DFT results

bilayer of WSiGeN4 (N-Ge-N-W-N-Si-N from the bottom) on MoSi2N4 in AbBcBbA AbBcBbA stacking, sites lettered from the bottom, anions in capitals, strained to a common lattice | rev-vdW-DF2 (remark: not checked against measurements) | ΔE relative to AbBcBbA BcCaCcB stacking: 59.27 meV per unit cell | interlayer separation measured between the facing planes of atoms: 3.436 angstrom | change in electrostatic potential from the bottom vacuum to the top vacuum: 539.4 mV